DFT results

[PET-OMat-S (machine-learned potential)] tetragonal Al2ZnCr [I-4m2], using the WZnAl2 cell parameters: lowest optical phonon frequency at Γ (imaginary shown as negative) = 153.9 cm^-1
[HSE06 hybrid DFT] tetragonal CuScY [I4mm], using the YScAg cell parameters: net spin moment = 0.1 μB per atom
[EAM (force field)] orthorhombic Ag4PtPd3 [C222]: average volume per atom = 16 Å^3/atom
[HSE06 hybrid DFT] orthorhombic Ga4P3Sb [Amm2]: computed minimum direct band gap = 0.906 eV
[r2SCAN meta-GGA] monoclinic Cd4K2RbCsAs4 [C2/m], under uniaxial strain of +1.2% in the [001] direction: lowest optical phonon frequency at Γ (imaginary shown as negative) = 37.46 cm^-1
[PET-OMAD-S (machine-learned potential)] tetragonal Ru3Ti2Ta [P4/mmm]: shear modulus (VRH average) = 89.50 GPa, aggregate Young's modulus Y (VRH) = 236.3 GPa, C11 = 338.8 GPa, C12 = 131.9 GPa, C13 = 173.2 GPa, C33 = 342.3 GPa
[HSE06 hybrid DFT] chalcopyrite copper gallium telluride [I-42d], under uniaxial strain of +0.75% in the [001] direction: computed electronic band gap = 1.3 eV [experiment: unstrained CuGaTe2 (chalcopyrite, I-42d): band gap = 1.23 eV]
[SOGGA] tetragonal HgNiYSi2 [I-4m2]: near-Fermi-level density of states (DOS, window half-width ≈ 0.2 eV) = 0.240 states/eV per atom
[HSE06 hybrid DFT] monoclinic Ge6SiC [Pm] (remark: doubtful: it includes the strain energy of another functional's geometry): formation energy per atom = 0.3 eV/atom
[HSE06 hybrid DFT] tetragonal Ge3Sn [P-4m2]: computed electronic band gap = 0.0 eV
[rev-vdW-DF2] tetragonal CuIr2Ag [P4/mmm], using the RuIr2Cu cell parameters: near-Fermi-level density of states (DOS, window half-width ≈ 0.2 eV) = 1.543 states/eV per atom, mean magnitude of the group velocity on the Fermi surface = 3.045 10⁵ m/s
[DFT (PBEsol)] hexagonal Ru5Ta [P-62m]: average volume per atom = 14 Å^3/atom
[DFT-LDA] Li2AuSi [F-43m], on the lattice of Li2AuGe: computed electronic band gap = 0.0 eV
[r2SCAN meta-GGA] cubic InCuNiTi [F-43m] (remark: without LO-TO splitting): highest phonon wavenumber at q = 0 (without LO–TO splitting) = 227 cm^-1
[HSE06 hybrid DFT] monoclinic InAlSc2O6 [P21/c]: computed minimum direct band gap = 6.032 eV
[DFT (PBEsol)] tetragonal ZnIr2Hf [P4/mmm] (remark: without LO-TO splitting): highest phonon wavenumber at q = 0 (without LO–TO splitting) = 208 cm^-1
[r²SCAN+rVV10] RuSeF [P3m1]: formation energy per atom = -0.9 eV/atom
[DFT (PBEsol)] tetragonal TiAg2BeSe4 [I-4], under an applied pressure of 2 GPa: lowest optical phonon frequency at Γ (imaginary shown as negative) = 19.39 cm^-1, orientationally averaged electronic relative permittivity ε_r,∞ = 10.64, direction-averaged n(0) = 3.263
[DFT (PBEsol)] InGaAlSb3 [Cm]: transverse elastic wave velocity in the polycrystal = 2.256 km/s, elastic Debye temperature θ_D = 238.7 K
[r²SCAN+D3(BJ)] triclinic AuZrCl6 [P-1]: formation energy per atom = -1.4 eV/atom
[DFT (PBEsol)] monoclinic Sn3Ge3Se2Te4 [Cm]: average volume per atom = 27 Å^3/atom
[PET-MAD-S 1.6 (machine-learned potential)] rhombohedral aluminum carbide, (10-10)-plane biaxial strain: -3%: E_strain = 22.54 meV/atom, mean in-plane stress (negative in compression) = -10.90 GPa
[HSE06 hybrid DFT] monoclinic In4Tl3RbSe4 [Cm]: average volume per atom = 32 Å^3/atom
[HSEsol] tetragonal InLaLi2O4 [I-42m]: C13 = 61.51 GPa, C33 = 109.7 GPa, C44 = 27.92 GPa, Poisson's ratio ν_H in the Hill approximation = 0.336, polycrystalline longitudinal elastic wave velocity v_l = 5.180 km/s, transverse elastic wave velocity in the polycrystal = 2.575 km/s